DFT results

When wurtzite GaN containing 16.7 at.% gadolinium relative to total cations (stress-free, one quasi-random Ga40Gd8N48 cell, uniform polarization reversal through the layered hexagonal structure) is calculated with r2SCAN (remark: not checked against measurements), the polarisation switching barrier is 380.7 meV per formula unit and the reaction energy of polarization switching, E<sub>final</sub> − E<sub>initial</sub>, without dopant rearrangement is 4.2 meV per formula unit.
We ran HSE06 on r²SCAN+rVV10 geometries on yttrium-substituted ZrO<sub>2</sub> in the polar oIII phase (Pca2_1, 12.5 cat.% dopant aggregated on neighboring cation sites, compensated by V_O on 3.12% of the O sublattice) (stress-free, Zr28Y4O62 cell, lowest unconstrained path found for polarization reversal in 32 formula units) (remark: not checked against measurements; the polar phase is strongly distorted) and found that its polarisation switching barrier is 51.8 meV per formula unit.
We ran LDA on polar orthorhombic (Pca21) HfO2 with Y on 6.25% of the cation sites, Ce on 3.12% of the cation sites and compensating vacancies on 1.56% of the O sites (stress-free, one quasi-random Hf29Y2CeO63 cell, uniform polarization reversal with oxygen crossing the cation planes, through Pbcm) (remark: not checked against measurements) and found that its polarisation switching barrier is 161.5 meV per formula unit, its reaction energy of polarization switching, E<sub>final</sub> − E<sub>initial</sub>, without dopant rearrangement is 14.5 meV per formula unit and its spontaneous polarisation along c, taken as half the switched charge is 68.5 μC cm⁻².
We ran LDA on polar o-Hf<sub>0.5</sub>Zr<sub>0.5</sub>O<sub>2</sub> with 6.25% of the cations replaced by Sc and 1.56% of the O sites left vacant as compensation ((001) film at -3% biaxial strain, one quasi-random Hf15Zr15Sc2O63 cell, uniform polarization reversal with oxygen crossing the cation planes, through Pbcm) (remark: not checked against measurements) and found that its polarisation switching barrier is 104.4 meV per formula unit, its reaction energy of polarization switching, E<sub>final</sub> − E<sub>initial</sub>, without dopant rearrangement is 2.3 meV per formula unit and its spontaneous polarisation along c, taken as half the switched charge is 66.9 μC cm⁻².
When polar o-ZrO<sub>2</sub> with 3.12% of the cations replaced by Mg and 1.56% of the O sites left vacant as compensation ((111) film at -2% biaxial strain, one quasi-random Zr31MgO63 cell, uniform polarization reversal through the tetragonal structure) is calculated with PBEsol (remark: not checked against measurements; probably an upper bound), the polarisation switching barrier is 25.2 meV per formula unit.
When wurtzite GaN doped with 50% Sc on the cation sites, with the dopants aligned in continuous columns along the c axis (stress-free, Ga24Sc24N48 cell, lowest unconstrained path found for polarization reversal in 48 formula units) is calculated with LDA (remark: not checked against measurements), the polarisation switching barrier is 52.0 meV per formula unit.
We ran r2SCAN on Mg-Ta co-doped wurtzite AlN with 16.7% Mg and 8.33% Ta on the cation sites ((0001) film at 0% biaxial strain, one quasi-random Al36Mg8Ta4N48 cell, uniform polarization reversal through the layered hexagonal structure) (remark: not checked against measurements) and found that its polarisation switching barrier is 324.7 meV per formula unit, its reaction energy of polarization switching, E<sub>final</sub> − E<sub>initial</sub>, without dopant rearrangement is 6.6 meV per formula unit and its spontaneous polarisation along c, taken as half the switched charge is 127.2 μC cm⁻².
When HfO<sub>2</sub> in the polar orthorhombic Pca2_1 structure doped with Sn at 6.25% of cation sites and containing uncompensated O vacancies at 3.12% of O sites (stress-free, one quasi-random Hf30Sn2O62 cell, uniform polarization reversal with the polar and spacer layers swapping roles) is calculated with r2SCAN (remark: not checked against measurements; another path to the same state is lower), the polarisation switching barrier is 69.4 meV per formula unit.
When wurtzite GaN containing 33.3 at.% indium relative to total cations ((0001) film at -2% biaxial strain, one quasi-random Ga32In16N48 cell, uniform polarization reversal through the layered hexagonal structure) is calculated with HSE06 on r²SCAN+rVV10 geometries (remark: not checked against measurements), the polarisation switching barrier is 596.4 meV per formula unit.
When HfO<sub>2</sub> in the polar orthorhombic Pca2_1 structure with Y replacing 6.25% of the cations and O vacancies on 1.56% (compensating) and 1.56% (uncompensated) of the O sites (stress-free, one quasi-random Hf30Y2O62 cell, lowest unconstrained path found for polarization reversal in 32 formula units) is calculated with r²SCAN+rVV10 (remark: not checked against measurements; a path that begins at a vacancy wasn't tried), the polarisation switching barrier is 49.8 meV per formula unit.
When polar orthorhombic (Pca21) Hf0.5Zr0.5O2 with W on 12.5% of the cation sites and compensating vacancies on 6.25% of the cation sites (stress-free, one quasi-random Zr14Hf12W4O64 cell, lowest unconstrained path found for polarization reversal in 32 formula units) is calculated with r²SCAN+rVV10 (remark: not checked against measurements; the polar phase is strongly distorted), the polarisation switching barrier is 45.7 meV per formula unit.
When wurtzite AlN with In on 8.33% of the cation sites ((0001) film at 0% biaxial strain, one quasi-random Al44In4N48 cell, lowest unconstrained path found for polarization reversal in 48 formula units) is calculated with r²SCAN+rVV10 (remark: not checked against measurements), the polarisation switching barrier is 93.5 meV per formula unit.
We ran r2SCAN on wurtzite ZnO with Mg on 33.3% of the cation sites ((0001) film at +2% biaxial strain, one quasi-random Zn32Mg16O48 cell, uniform polarization reversal through the layered hexagonal structure) (remark: not checked against measurements) and found that its polarisation switching barrier is 104.7 meV per formula unit and its reaction energy of polarization switching, E<sub>final</sub> − E<sub>initial</sub>, without dopant rearrangement is -0.1 meV per formula unit.
We ran r2SCAN on polar o-ZrO<sub>2</sub> with 6.25% of the cations replaced by Sc and 1.56% of the O sites left vacant as compensation ((001) film at +3% biaxial strain, one quasi-random Zr30Sc2O63 cell, uniform polarization reversal with oxygen crossing the cation planes, through Pbcm) (remark: not checked against measurements) and found that its polarisation switching barrier is 165.8 meV per formula unit, its reaction energy of polarization switching, E<sub>final</sub> − E<sub>initial</sub>, without dopant rearrangement is 2.2 meV per formula unit and its spontaneous polarisation along c, taken as half the switched charge is 74.8 μC cm⁻².
We ran r2SCAN on Te-doped polar orthorhombic HfO<sub>2</sub> (Pca2₁) with Te on 6.25% of cation sites (stress-free, one quasi-random Hf30Te2O64 cell, lowest unconstrained path found for polarization reversal in 32 formula units) (remark: not checked against measurements) and found that its polarisation switching barrier is 58.5 meV per formula unit.
When wurtzite GaN with Ge on 18.8% of the cation sites and compensating vacancies on 6.25% of the cation sites (stress-free, one quasi-random Ga36Ge9N48 cell, uniform polarization reversal through the layered hexagonal structure) is calculated with PBEsol (remark: not checked against measurements), the polarisation switching barrier is 376.1 meV per formula unit, the reaction energy of polarization switching, E<sub>final</sub> − E<sub>initial</sub>, without dopant rearrangement is 7.6 meV per formula unit and the spontaneous polarisation along c, taken as half the switched charge is 135.0 μC cm⁻².